[r2SCAN+rVV10] LaMnC in P42/nnm: density ρ = 6.00 g/cc, signed distance to the hull of all other phases (positive above) = 56 meV per atom, cohesive energy Ec = 5.32 eV atom⁻¹, N(EF) = 0.40 per eV per atom